Calculated properties

TiHfPb<sub>2</sub>O<sub>6</sub> in P4/mmm, no. 123
functional: DFT-PBE
ρ<sub>calc</sub>: 9.053 g/cm³
average nearest-neighbor distance ⟨d<sub>NN</sub>⟩: 2.161 angstrom
unit cell dimension a: 4.089 angstrom
lattice constant c: 8.082 angstrom
mean bond length between the Hf site and its 6 nearest neighbours: 2.068 angstrom

TiZrSr<sub>2</sub>O<sub>6</sub> in Amm2, no. 38
functional: LDA+U
remark: doubtful
hole effective mass (harmonic mean over directions): 1.394 m_e

RuPtPdNi in Pmmm
functional: PET-OMAD-S (machine-learned potential)
volume: 13.4 Å³/atom

Hf<sub>2</sub>BiKO<sub>6</sub> in Amm2, no. 38
functional: DFT-PBEsol
electron effective mass: 1.07 m_e

HfSnGe2O8 in Cmm2, +1.2% biaxial strain in the (010) plane
functional: mBJ
calculated smallest direct gap: 3.271 eV

Sn<sub>3</sub>ZrO<sub>8</sub> in Fmm2, no. 42, at a pressure of 3 GPa
functional: DFT-PBE
calculated electronic band gap: 2.94 eV

BiSbSe3 in R3m
functional: MACE-MPA-0+D3(BJ) (machine-learned potential)
bulk elastic modulus: 36 GPa

Pb<sub>2</sub>MnTaSi<sub>2</sub> in C2/m, no. 12
functional: SCAN
net spin moment: 0.59 μB/atom